Within SCAN, SnGe3Se3Te (R3m) (remark: doubtful: it includes the strain energy of another functional's geometry) is found to have a formation energy of -0.2 eV/atom.

V6CrGa (Pm-3) was studied in DFT-PBEsol, where its formation energy equals -0.1 eV/atom.

Ti8C6SbAs (P2/m) was studied in DFT-PBEsol, where its formation energy equals -0.9 eV/atom.

Within DFT-PBEsol, Zr6C3N (C2) is found to have a formation energy of -1.0 eV/atom.